With hybrid DFT (HSE06), we obtain for PbCdS₂ (lead cadmium sulfide) (#166) a calculated smallest direct gap of 1.753 eV.

With r2SCAN+rVV10, we obtain for CuSn3O4 (P4mm) (remark: doubtful: it includes the strain energy of another functional's geometry) a heat of formation of -1.21 eV per atom.